At the Boltzmann equation in the hybrid HSE06 level, X2-Sc2SiO5 [C2/c] shows a proportion of lattice thermal conductivity due to interband phonon tunnelling at 300 K (Boltzmann transport, HSE06) of 28.59 %, a κ_ph anisotropy ratio (max/min, 300 K, HSE06-BTE) of 1.23, a lowest directional lattice thermal conductivity at 300 K from the Boltzmann transport equation with HSE06 of 2.85 W m-1 K-1, a mean relative phonon linewidth at 300 K (BTE, HSE06) of 3.14 % and a directionally averaged HSE06 κ_L at 300 K of 3.09 W m-1 K-1. In experiments on it, the thermal conductivity is 7.5 W/(m K) (monoclinic C2/c, single crystal, 303 K, undoped).
According to Boltzmann equation in the hybrid HSE06, Ruddlesden-Popper ZrBa2O4 has a proportion of lattice thermal conductivity due to interband phonon tunnelling at 300 K (Boltzmann transport, HSE06) of 9.86 %, a κ_ph anisotropy ratio (max/min, 300 K, HSE06-BTE) of 1.33, a lowest directional lattice thermal conductivity at 300 K from the Boltzmann transport equation with HSE06 of 2.65 W m-1 K-1, a mean relative phonon linewidth at 300 K (HSE06) of 5.3 % and a directionally averaged HSE06 κ_L at 300 K of 3.23 W m-1 K-1.
At the Boltzmann equation in the hybrid HSE06 level, Al2Ge2O7 [C2/c] shows a proportion of lattice thermal conductivity due to interband phonon tunnelling at 300 K (Boltzmann transport, HSE06) of 4.38 %, a κ_ph anisotropy ratio (max/min, 300 K, HSE06-BTE) of 1.07, a lowest directional lattice thermal conductivity at 300 K from the Boltzmann transport equation with HSE06 of 12.21 W m-1 K-1, a mean relative phonon linewidth at 300 K (BTE, HSE06) of 1.23 % and a directionally averaged HSE06 κ_L at 300 K of 12.73 W m-1 K-1.
According to Boltzmann equation in the hybrid HSE06, orthorhombic Gd2SrO4 [Pnma] has a proportion of lattice thermal conductivity due to interband phonon tunnelling at 300 K (Boltzmann transport, HSE06) of 18.96 % and a mean relative phonon linewidth at 300 K (BTE, HSE06) of 4.17 %.
At the Boltzmann equation in the hybrid HSE06 level, rhombohedral InLuO3 [R-3] shows a proportion of lattice thermal conductivity due to interband phonon tunnelling at 300 K (Boltzmann transport, HSE06) of 2.63 %, a κ_ph anisotropy ratio (max/min, 300 K, HSE06-BTE) of 1.01, a smallest principal value of the lattice thermal conductivity tensor at 300 K (HSE06) of 11.0 W m-1 K-1, a mean relative phonon linewidth at 300 K (BTE, HSE06) of 2.06 % and a HSE06-BTE ⟨κ_l⟩ at 300 K of 11.06 W m-1 K-1.
According to Boltzmann equation in the hybrid HSE06, InNbO4 [P2/c] has a proportion of lattice thermal conductivity due to interband phonon tunnelling at 300 K (Boltzmann transport, HSE06) of 4.33 %, a κ_ph anisotropy ratio (max/min, 300 K, HSE06-BTE) of 1.84, a lowest directional lattice thermal conductivity at 300 K from the Boltzmann transport equation with HSE06 of 6.38 W m-1 K-1, a mean relative phonon linewidth at 300 K (BTE, HSE06) of 1.80 %, a HSE06-BTE ⟨κ_l⟩ at 300 K of 9.18 W m-1 K-1 and an average lattice thermal conductivity at 300 K for a grain size of 20 nm (HSE06) of 4.03 W m-1 K-1.
At the Boltzmann equation in the hybrid HSE06 level, CuAl3P2Se2 [P-4m2] shows a proportion of lattice thermal conductivity due to interband phonon tunnelling at 300 K (Boltzmann transport, HSE06) of 1.19 %, a κ_ph anisotropy ratio (max/min, 300 K, HSE06-BTE) of 2.56, a lowest directional lattice thermal conductivity at 300 K from the Boltzmann transport equation with HSE06 of 4.19 W m-1 K-1, a mean relative phonon linewidth at 300 K (BTE, HSE06) of 1.11 %, a HSE06-BTE ⟨κ_l⟩ at 300 K of 8.55 W m-1 K-1 and an average lattice thermal conductivity at 300 K for a grain size of 20 nm (HSE06) of 2.95 W m-1 K-1.
At the Boltzmann equation in the hybrid HSE06 level, ilmenite SnCdO3 shows a proportion of lattice thermal conductivity due to interband phonon tunnelling at 300 K (Boltzmann transport, HSE06) of 3.44 %, a κ_ph anisotropy ratio (max/min, 300 K, HSE06-BTE) of 1.45, a lowest directional lattice thermal conductivity at 300 K from the Boltzmann transport equation with HSE06 of 5.75 W m-1 K-1, a mean relative phonon linewidth at 300 K (HSE06) of 1.8 % and a directionally averaged HSE06 κ_L at 300 K of 7.47 W m-1 K-1.
At the Boltzmann equation in the hybrid HSE06 level, trigonal VCa2O3 [P-3m1] shows a proportion of lattice thermal conductivity due to interband phonon tunnelling at 300 K (Boltzmann transport, HSE06) of 1.09 % and a mean relative phonon linewidth at 300 K (BTE, HSE06) of 0.98 %.
According to Boltzmann equation in the hybrid HSE06, monoclinic SnGaCa2N [P21/m] has a proportion of lattice thermal conductivity due to interband phonon tunnelling at 300 K (Boltzmann transport, HSE06) of 10.79 % and a mean relative phonon linewidth at 300 K (BTE, HSE06) of 6.06 %.
According to Boltzmann equation in the hybrid HSE06, BaY2O4 [Pnma] has a proportion of lattice thermal conductivity due to interband phonon tunnelling at 300 K (Boltzmann transport, HSE06) of 8.01 %, a κ_ph anisotropy ratio (max/min, 300 K, HSE06-BTE) of 2.63, a lowest directional lattice thermal conductivity at 300 K from the Boltzmann transport equation with HSE06 of 3.10 W m-1 K-1, a mean relative phonon linewidth at 300 K (HSE06) of 2.3 % and a HSE06-BTE ⟨κ_l⟩ at 300 K of 4.97 W m-1 K-1. Experiment gives BaY2O4 (Pnma) a thermal conductivity of 3.1 W/(m K) (orthorhombic, 298 K).
At the Boltzmann equation in the hybrid HSE06 level, rhombohedral Mo2O3 [R-3c] shows a proportion of lattice thermal conductivity due to interband phonon tunnelling at 300 K (Boltzmann transport, HSE06) of 0.48 % and a mean relative phonon linewidth at 300 K (HSE06) of 0.4 %.